K2NaCoF6 (F-43m) | MS2 (remark: doubtful: it includes the strain energy of another functional's geometry) | alloy formation enthalpy from the Fm-3m parent compounds K3CoF6 and Na3CoF6: 173.6 meV atom⁻¹